{"formula": "ordered Mg₀.₅Zn₀.₅Ga₃", "sg": "P4/mmm", "xc": "r2SCAN", "a-axis lattice constant [Å]": 4.117, "unit cell dimension c [Å]": 8.200}